* RhAgNiAl₅ (P3m1, no. 156), at 6 GPa: r²SCAN calculated band gap 0.0 eV
* CdAl₇ (Fm3̄m, no. 225): GGA-PBEsol calculated band gap 0.0 eV
* Zn₄Sn₃SiP₈ (C2, no. 5), ε_biax = +1.2% in the (001) plane: HSE12s calculated band gap 1.9 eV
* Ca₃HfTiO₇ (I4mm, no. 107): evGW0@r2SCAN calculated band gap 4.2 eV
* Hf₄Ta₄MnFe₇ (P4̄3m, no. 215): r²SCAN calculated band gap 0.0 eV
* Mn3Fe2Ni (I4/mmm): r²SCAN calculated band gap 0.0 eV
* Nb12InAl3 (Pmmm), -0.75% uniaxial strain along [010]: vdW-DF-C09 calculated band gap 0.0 eV
* ZnSe (I4̄3m, no. 217): GGA-PBEsol calculated band gap 1.6 eV [measured: ZnSe (zincblende, F-43m): band gap 2.67 eV]